First-principles data

Task: estimate the GGA-PBEsol result for sphalerite-structure ZnS:Mg (4.17 at.% of cations) (unstressed, disorder represented by a single Zn₄₆Mg₂S₄₈ quasirandom cell) (remark: not checked against measurements).
Answer: a 5.368 Å

Q: What does LDA give for Ge/Sn co-substituted Pca2₁ ZrO₂ (Ge on 6.25% of cation sites, Sn on 6.25% of cation sites) (unstressed, disorder represented by a single Zr₂₈Ge₂Sn₂O₆₄ quasirandom cell) (remark: not checked against measurements)?
A: The a is 5.237 Å, the lattice parameter b is 4.994 Å and the c-axis lattice parameter is 5.025 Å.